HSE06+D3 predicts that Zr₅HfS₂Se₁₀ [P1, No. 1] has a mixing enthalpy with respect to P31m Zr₃SSe₅ and P31m Hf₃SSe₅ of 0.424 meV atom⁻¹.